BaTe5 in Cmmm
functional: r2SCAN+rVV10
interband imaginary permittivity ε″ at 3 eV: 6.7
interband imaginary permittivity ε″ at 5 eV: 5.2